Computed values

B1 Rh3 Zr1 (space group Pm-3m, cubic), Zr 3d photoelectron line, reference: zirconium, in space group 194 by r²SCAN => Fermi-referenced EB 181.06 eV, core-level ΔEb 2.26 eV, initial-state contribution to the binding energy shift 1.60 eV, screening correction to the initial-state core-level shift 0.67 eV
Ru7B3 (space group P63mc), B 1s core level, reference: ZrB2, in space group 191 by r²SCAN => Fermi-referenced EB 187.96 eV, core-level ΔEb 0.06 eV, initial-state contribution to the binding energy shift 0.32 eV, screening correction to the initial-state core-level shift -0.26 eV
Sr2Pd12P7 (space group P-3), P 2p core level, reference: CoP, in space group 62 by r²SCAN => Fermi-referenced EB 129.02 eV, core-level ΔEb -0.48 eV, initial-state contribution to the binding energy shift -0.22 eV, screening correction to the initial-state core-level shift -0.27 eV
B2 ScAg, Ag 3d5/2 photoelectron line by HSE => Fermi-referenced EB 366.60 eV
B6 Co21 Mn2 (space group Fm-3m, cubic), B 1s photoelectron line, reference: ZrB2, in space group 191 by r²SCAN => Fermi-referenced EB 187.30 eV, core-level ΔEb -0.60 eV, initial-state contribution to the binding energy shift -0.25 eV, screening correction to the initial-state core-level shift -0.35 eV
MoSi2-type Ti2Pd (space group I4/mmm, tetragonal), Ti 2p photoelectron line, reference: titanium, in space group 194 by r²SCAN => Fermi-referenced EB 453.94 eV, core-level ΔEb 0.14 eV, initial-state contribution to the binding energy shift 0.13 eV, screening correction to the initial-state core-level shift 0.01 eV
Ti2Se (space group Pnnm), Se 3d core level, reference: 2H-NbSe2, in space group 194 by r²SCAN => Fermi-referenced EB 55.39 eV, core-level ΔEb 2.29 eV, initial-state contribution to the binding energy shift 2.05 eV, screening correction to the initial-state core-level shift 0.25 eV
Ta4N5 (space group I4/m), Ta 4f core level, reference: tantalum, in space group 229 by r²SCAN => Fermi-referenced EB 24.01 eV, core-level ΔEb 2.41 eV, initial-state contribution to the binding energy shift 2.29 eV, screening correction to the initial-state core-level shift 0.12 eV
Sc10RuAg3 (space group P63/mmc), Sc 2p core level, reference: scandium, in space group 194 by r²SCAN => Fermi-referenced EB 398.53 eV, core-level ΔEb 0.23 eV, initial-state contribution to the binding energy shift 0.15 eV, screening correction to the initial-state core-level shift 0.07 eV
Hg1 Pt1 (space group P4/mmm, tetragonal), Pt 4f photoelectron line, reference: platinum, in space group 225 by r²SCAN => Fermi-referenced EB 70.99 eV, core-level ΔEb -0.08 eV, initial-state contribution to the binding energy shift -0.65 eV, screening correction to the initial-state core-level shift 0.57 eV
Co3 Ni1 Si8 (space group Pm-3m, cubic), Si 2p photoelectron line, reference: silicon, in space group 227 by r²SCAN => Fermi-referenced EB 99.32 eV, core-level ΔEb 0.53 eV, initial-state contribution to the binding energy shift 0.76 eV, screening correction to the initial-state core-level shift -0.23 eV
hexagonal Ge2Sb2Te5 (space group P-3m1), Ge 3d core level, reference: germanium, in space group 227 by r²SCAN => Fermi-referenced EB 29.95 eV, core-level ΔEb 0.59 eV, initial-state contribution to the binding energy shift 0.61 eV, screening correction to the initial-state core-level shift -0.02 eV
SnGe3 (space group P-4m2), Ge 3d core level, reference: germanium, in space group 227 by r²SCAN => Fermi-referenced EB 29.48 eV, core-level ΔEb 0.12 eV, initial-state contribution to the binding energy shift 0.11 eV, screening correction to the initial-state core-level shift 0.01 eV
Ag2 As2 Pd3 (space group C2/m, monoclinic), Pd 3d photoelectron line, reference: palladium, in space group 225 by r²SCAN => Fermi-referenced EB 336.29 eV, core-level ΔEb 1.21 eV, initial-state contribution to the binding energy shift 0.60 eV, screening correction to the initial-state core-level shift 0.61 eV
Au2 Y1 (space group I4/mmm, tetragonal), Y 3d photoelectron line, reference: yttrium, in space group 194 by r²SCAN => Fermi-referenced EB 156.37 eV, core-level ΔEb 0.57 eV, initial-state contribution to the binding energy shift 0.13 eV, screening correction to the initial-state core-level shift 0.44 eV
A15 V3Rh, V 2p photoelectron line, reference: vanadium, in space group 229 by r²SCAN => Fermi-referenced EB 512.67 eV, core-level ΔEb 0.57 eV, initial-state contribution to the binding energy shift 0.52 eV, screening correction to the initial-state core-level shift 0.04 eV
B1 Cr2 (space group Fddd, orthorhombic), B 1s photoelectron line, reference: ZrB2, in space group 191 by r²SCAN => Fermi-referenced EB 187.40 eV, core-level ΔEb -0.50 eV, initial-state contribution to the binding energy shift -0.28 eV, screening correction to the initial-state core-level shift -0.22 eV
211 MAX phase V2AlC, V 2p photoelectron line, reference: vanadium, in space group 229 by r²SCAN => Fermi-referenced EB 512.92 eV, core-level ΔEb 0.82 eV, initial-state contribution to the binding energy shift 0.81 eV, screening correction to the initial-state core-level shift 0.01 eV
Ga3 Pt5 (space group Cmmm, orthorhombic), Pt 4f photoelectron line, reference: platinum, in space group 225 by r²SCAN => Fermi-referenced EB 71.95 eV, core-level ΔEb 0.88 eV, initial-state contribution to the binding energy shift 0.30 eV, screening correction to the initial-state core-level shift 0.58 eV
Ge3 W1 Y1 (space group P63/mmc, hexagonal), Y 3d photoelectron line, reference: yttrium, in space group 194 by r²SCAN => Fermi-referenced EB 157.35 eV, core-level ΔEb 1.55 eV, initial-state contribution to the binding energy shift 1.39 eV, screening correction to the initial-state core-level shift 0.16 eV
antiperovskite Fe3PdN, Pd 3d photoelectron line, reference: palladium, in space group 225 by r²SCAN => Fermi-referenced EB 336.32 eV, core-level ΔEb 1.24 eV, initial-state contribution to the binding energy shift 0.74 eV, screening correction to the initial-state core-level shift 0.50 eV
Ag1 Pt2 Sr5 (space group I4/mcm, tetragonal), Pt 4f photoelectron line, reference: platinum, in space group 225 by r²SCAN => Fermi-referenced EB 71.29 eV, core-level ΔEb 0.22 eV, initial-state contribution to the binding energy shift -0.62 eV, screening correction to the initial-state core-level shift 0.85 eV
C7 Y4 (space group P21/c, monoclinic), Y 3d photoelectron line, reference: yttrium, in space group 194 by r²SCAN => Fermi-referenced EB 155.84 eV, core-level ΔEb 0.04 eV, initial-state contribution to the binding energy shift -0.89 eV, screening correction to the initial-state core-level shift 0.93 eV
MoSn2 (space group P6222), Sn 3d core level, reference: white tin, in space group 141 by r²SCAN => Fermi-referenced EB 484.75 eV, core-level ΔEb -0.15 eV, initial-state contribution to the binding energy shift -0.32 eV, screening correction to the initial-state core-level shift 0.17 eV
Ag3 Sb1 Se4 (space group I-42m, tetragonal), Sb 3d photoelectron line, reference: antimony, in space group 166 by r²SCAN => Fermi-referenced EB 529.34 eV, core-level ΔEb 1.14 eV, initial-state contribution to the binding energy shift 0.71 eV, screening correction to the initial-state core-level shift 0.43 eV
B2 Fe5 Si1 (space group I4/mcm, tetragonal), Fe 2p photoelectron line, reference: LaFePO, in space group 129 by r²SCAN => Fermi-referenced EB 707.55 eV, core-level ΔEb 0.75 eV, initial-state contribution to the binding energy shift 0.72 eV, screening correction to the initial-state core-level shift 0.02 eV
TiNiIrZn (space group I-4m2), Ti 2p core level, reference: titanium, in space group 194 by r²SCAN => Fermi-referenced EB 454.31 eV, core-level ΔEb 0.51 eV, initial-state contribution to the binding energy shift 0.36 eV, screening correction to the initial-state core-level shift 0.15 eV
B5 Y2 (space group P21/c, monoclinic), Y 3d photoelectron line, reference: yttrium, in space group 194 by r²SCAN => Fermi-referenced EB 155.61 eV, core-level ΔEb -0.19 eV, initial-state contribution to the binding energy shift -0.65 eV, screening correction to the initial-state core-level shift 0.45 eV
alpha-ThSi2-type LaSi2, Si 2p3/2 photoelectron line by HSE => Fermi-referenced EB 99.33 eV
Cu1 Pt7 (space group Fm-3m, cubic), Pt 4f photoelectron line, reference: platinum, in space group 225 by r²SCAN => Fermi-referenced EB 71.24 eV, core-level ΔEb 0.17 eV, initial-state contribution to the binding energy shift 0.01 eV, screening correction to the initial-state core-level shift 0.16 eV
AuGa2 (space group Fm-3m), Au 4f7/2 core level by HSE => Fermi-referenced EB 84.40 eV
Sb8 Te9 (space group R-3m, rhombohedral), Te 3d photoelectron line, reference: NiTe2, in space group 164 by r²SCAN => Fermi-referenced EB 572.88 eV, core-level ΔEb 0.26 eV, initial-state contribution to the binding energy shift -0.05 eV, screening correction to the initial-state core-level shift 0.31 eV